ytterbium palladium boride (YbPd$_3$B$_2$) in P6/mmm by r2SCAN (remark: doubtful: two programs disagree under PBEsol) -> mean density of states in a window of roughly ±0.2 eV centred on E$_F$ 0.332 states/eV per atom